| Compound | Space group | System | Theory | Result |
|---|---|---|---|---|
| zirconium oxide (ZrO₂) | P2₁/c | diffusion of interstitial Au, monoclinic, q = +3 | HSE06 | ΔEm for migration in the (1 0 0) plane 3.52 eV |
| yttrium molybdenum oxide (Y₂Mo₃O₁₂) | Pba2 | point defect Mg_Y, 4c lattice site at (0.19, 0.5, 0.47) in reduced coordinates | r²SCAN with HSE06 band edges | emission linewidth at 300 K for electron capture by the 0 charge state 0.75 eV |